Q: What does DFT-PBEsol give for a (010) slab of W2Si3Ge in Amm2, no. 38 (9.1 Å thick) (remark: doubtful)?
A: The density of states within about 0.2 eV of the Fermi level is 0.490 states/eV per atom.